Computed values

| compound | space group | method | V/N [Å³/atom] |
|---|---|---|---|
| BaAgZnAlTe$_4$ | I-4, #82 | r2SCAN+rVV10 | 31.4 |